compound & system & method & remark & energy of mixing from Sn2NBr and Ge2NBr as such sheets [meV/atom] \\
\hline
ordered Sn$_{0.5}$Ge$_{1.5}$NBr & two-dimensional structure & PBE & - & 13.53 \\
SnGeNBr & two-dimensional structure & HSEsol & doubtful: it includes the strain energy of another functional's geometry & 11.38 \\